Computed values

DD-RSH-CAM predicts that lithium substituting for cadmium (Li(Cd)) in hexagonal cadmium selenide has a distance from the Li atom to its nearest neighbour, Se (charge +1) of 2.40 Å, a displacement of the Li atom from the lattice site (charge +1) of 0.50 Å, a distance from the Li atom to its nearest neighbour, Se (charge -1) of 2.52 Å and a displacement of the Li atom from the lattice site (charge -1) of 0.02 Å.

HSE predicts that interstitial Li in zinc-blende ZnSe in F-43m has a distance from the Li atom to its nearest neighbour, Se (charge +1) of 2.44 Å.

DD-RSH-CAM gives lithium substituting for tungsten (Li(W)) in 2H-tungsten diselenide in #194 a distance from the Li atom to its nearest neighbour, Se (charge 0) of 2.55 Å, a displacement of the Li atom from the lattice site (charge 0) of 0.15 Å, a distance from the Li atom to its nearest neighbour, Se (charge -2) of 2.56 Å and a displacement of the Li atom from the lattice site (charge -2) of 0.07 Å.